Formula	System	Method	Remark	Q_Bader of Si (ground state) [e]	Si Bader charge (core-hole state, incl. hole charge) [e]
clean (001) face of TiSi₂ in the C54 structure	surface Si atom (bonded to H, 2 Si and 4 Ti; level with the adsorbate-free surface's top heavy atom) beside reacted GeH4 (split into GeH3 (on Si and Ti) and H (on Si and Ti)), 0.64 nm⁻² coverage	r2SCAN on r2SCAN+rVV10 geometries	the thin slab distorts; the surface is metastable, as it has a lower form; other products may be lower	-0.05	-0.72
amorphous SiO₂ surface with OH at an areal density of 4.1 nm⁻²	surface Si atom (bonded to 4 O, and to O of the adsorbate; 1.5 Å below the adsorbate-free surface's top heavy atom) beside intact adsorbed AlMe2(OiPr), 0.69 nm⁻² coverage	r2SCAN on r2SCAN+rVV10 geometries	one small patch, and a learned potential made the glass; the surface is metastable, as it has a lower form; at best metastable, as a reacted form is lower	3.24	3.41